With SCAN, we obtain for Sc$_5$PSe$_4$ (space group I4/m) (at a pressure of 8 GPa) a DOS within ~0.2 eV of E$_F$ of 0.450 states/eV per atom.

With PBEsol, we obtain for Sc4ZrHg (space group P4/mmm) a DOS within ~0.2 eV of E$_F$ of 1.463 states/eV per atom, a G$_{VRH}$ of 33.66 GPa, an E$_{Hill}$ of 86.80 GPa, a single-crystal elastic constant C11 of 113.8 GPa, a single-crystal elastic constant C12 of 28.54 GPa and a single-crystal elastic constant C13 of 59.97 GPa.

Calculations on In$_2$AgMnTe$_4$ (space group I$\bar{4}$2m) ((001) biaxial strain, ε$_∥$ = +3%, ε$_⊥$ = 0) with PBEsol yield a DOS within ~0.2 eV of E$_F$ of 0.382 states/eV per atom, a spin polarization near the Fermi level of -66.47 %, a highest spin magnetic moment among all atomic sites of 4.074 Bohr magnetons, an E$_{strained}$ − E$_{unstrained}$ of 14.09 meV/atom and a mean in-plane stress σ$_∥$ (positive = tensile) of 2.131 GPa.

Calculations on Al$_5$Cu$_3$NiIr (space group Cm) (+4.5% [100]/[010] shear strain) with r2SCAN yield a DOS within ~0.2 eV of E$_F$ of 0.299 states/eV per atom, an E$_{strained}$ − E$_{unstrained}$ of 7.215 meV/atom and a shear stress τ of 3.707 GPa.

With r²SCAN+rVV10, we obtain for Pt5ZnAl2 (space group Cmmm) (on the lattice of Ni5ZnAl2) a DOS within ~0.2 eV of E$_F$ of 0.114 states/eV per atom.

With SCAN, we obtain for rocksalt niobium(IV) carbide (space group Fm$\bar{3}$m) (+1.6% biaxial strain parallel to (110)) a DOS within ~0.2 eV of E$_F$ of 0.362 states/eV per atom and a Fermi-surface average of v$_F$ of 8.155 10⁵ m/s.

Calculations on Sc4IrCo3 (space group P4/mmm) with PBEsol+SOC (remark: doubtful: the average over energy may be far from the value at the Fermi level itself, and can even change the other way) yield a DOS within ~0.2 eV of E$_F$ of 0.431 states/eV per atom.

With r2SCAN, we obtain for V$_2$NbTaO$_6$ (space group R3) (spin-restricted) a DOS within ~0.2 eV of E$_F$ of 0.892 states/eV per atom and a total energy referenced to the ferromagnetically initialised calculation of 874.5 meV per V atom.

With LDA, we obtain for Nb$_9$Ta (space group P4/mmm) ((001) biaxial strain, ε$_∥$ = +2%, ε$_⊥$ = 0) (remark: doubtful: the k-mesh, or the interpolation on it, may be too coarse) a DOS within ~0.2 eV of E$_F$ of 1.684 states/eV per atom.

Calculations on Ge$_2$Ga$_2$Se$_5$ (space group P$\bar{3}$m1) with MS2 yield a DOS within ~0.2 eV of E$_F$ of 0.155 states/eV per atom.

Calculations on Ca2N (space group R-3m) with optB88-vdW yield a DOS within ~0.2 eV of E$_F$ of 0.302 states/eV per atom and a Fermi-surface average of v$_F$ of 4.583 10⁵ m/s.

With N12, we obtain for LaGe$_4$C$_4$ (space group P$\bar{6}$m2) a DOS within ~0.2 eV of E$_F$ of 0.393 states/eV per atom.

With r2SCAN, we obtain for MgCr$_2$VB$_4$ (space group Pmmm) a DOS within ~0.2 eV of E$_F$ of 0.403 states/eV per atom, a G$_{VRH}$ of 176.1 GPa, an E$_{Hill}$ of 407.7 GPa, a ν (Hill average) of 0.158, a longitudinal acoustic velocity (polycrystalline average) of 9.338 km/s and a speed of sound (shear waves, polycrystal) of 5.953 km/s.

Calculations on AlCu$_3$Ag$_4$ (space group I4/mmm) (+2.4% [001] uniaxial strain) with r2SCAN yield a DOS within ~0.2 eV of E$_F$ of 0.275 states/eV per atom, an E$_{strained}$ − E$_{unstrained}$ of 1.692 meV/atom and a tension-positive uniaxial stress of 1.320 GPa.

With optPBE-vdW, we obtain for In$_2$SiSTe$_2$ (space group P3m1) a DOS within ~0.2 eV of E$_F$ of 0.251 states/eV per atom.

Calculations on InTlSe (space group C2/m) ((001) biaxial strain, ε$_∥$ = +1.5%, ε$_⊥$ = 0) with TM yield a DOS within ~0.2 eV of E$_F$ of 0.182 states/eV per atom.